Simulation summary

SrLaNiO4 (space group I4mm), Si at the Ni position, substituted fraction x = 1/5 | r²SCAN | substitution energy E_sub -5.47 eV
BiSbAs2 (space group Pm), Sn at the As position (next to 2 Bi and 4 Sb), substituted fraction x = 1/16 | PET-OMAD-S (machine-learned potential) | substitution energy E_sub 0.10 eV
Sr2CuO3 (space group Immm), Al substituting for Cu, 1 in 5 | PBEsol | substitution energy E_sub -3.37 eV
ScZrTi2P2 (space group I4mm), Cl at the P position (next to 4 Sc, 4 Ti and 1 Zr), substituted fraction x = 1/10 | r²SCAN | substitution energy E_sub 1.66 eV
Ta2Nb2Ru (space group I4/mmm), Ti at the Ta position, substituted fraction x = 1/10 | rev-vdW-DF2 (remark: doubtful: it includes the strain energy of another functional's geometry) | substitution energy E_sub -0.27 eV
cooperite (PtS), B at the Pt position, substituted fraction x = 1/16 | SevenNet-l3i5 (machine-learned potential) | substitution energy E_sub 2.10 eV
Mg7YZn5 (space group C2), Cd at the Zn position (12-fold site), substituted fraction x = 1/10 | PET-OMat-S (machine-learned potential) | substitution energy E_sub 0.07 eV
KRuO3 (space group R-3m), Fe at the Ru position, substituted fraction x = 1/8 | AM05 (remark: doubtful: it includes the strain energy of another functional's geometry) | substitution energy E_sub -0.43 eV
RhSnS (space group P-1), Te at the S position, substituted fraction x = 1/12 | r2SCAN+rVV10 | substitution energy E_sub 0.94 eV
LiSr2SiO4F (space group P21/m), Sn at the Si position, substituted fraction x = 1/4 | PET-OMat-S (machine-learned potential) | substitution energy E_sub 5.90 eV
Ta3Mo3CN3 (space group P4mm), W substituting for Mo (next to 2 N), 1 in 12 | r²SCAN | substitution energy E_sub 0.30 eV
TiSn3S6Te2 (space group P3m1), P at the S position (site 3 of 6), substituted fraction x = 1/24 | rVV10 | substitution energy E_sub 1.49 eV
Zr4MnRh3 (space group P4/mmm), Hf at the Zr position (8-fold site), substituted fraction x = 1/16 | HSE06 | substitution energy E_sub -0.18 eV
Hf5Si3 (space group P63/mcm), Ru at the Si position, substituted fraction x = 1/12 | PBEsol | substitution energy E_sub 1.81 eV
Lu2S2Te (space group Immm), Cl at the S position, substituted fraction x = 1/10 | r²SCAN | substitution energy E_sub 1.03 eV
YPtAuIn (space group F-43m), Ni at the Au position, substituted fraction x = 1/8 | r²SCAN | substitution energy E_sub 0.78 eV
IrAs3 (space group Im-3), Os at the Ir position, substituted fraction x = 1/8 | BLYP (remark: doubtful: it includes the strain energy of another functional's geometry) | substitution energy E_sub 1.22 eV
Mo5Si3 (space group C2/c), Cu substituting for Si (next to 8 Mo and 2 Si), 1 in 12 | HSE06 | substitution energy E_sub 1.33 eV
fluorite-type PtAl2, Mn at the Pt position, substituted fraction x = 1/8 | PBEsol | substitution energy E_sub 3.38 eV
L12 AuCu3 (space group Pm-3m), Sc at the Au position, substituted fraction x = 1/8 | r2SCAN+D3(BJ)+SOC (remark: doubtful) | substitution energy E_sub -0.20 eV
ilmenite-type ZnSnO3, Cu at the Sn position, substituted fraction x = 1/8 | r2SCAN+rVV10 | substitution energy E_sub 5.21 eV
CuAl2-type Fe2B, Al at the B position, substituted fraction x = 1/8 | HSE06 (remark: doubtful: it includes the strain energy of another functional's geometry) | substitution energy E_sub 1.41 eV
PtNi2Cu5 (space group Pbam), Co at the Ni position, substituted fraction x = 1/8 | SevenNet-0 (machine-learned potential) | substitution energy E_sub 0.39 eV
ScBi4SbTe9 (space group Cm), Pb substituting for Bi (site 3 of 4), 1 in 12 | TM (remark: doubtful: it includes the strain energy of another functional's geometry) | substitution energy E_sub 0.26 eV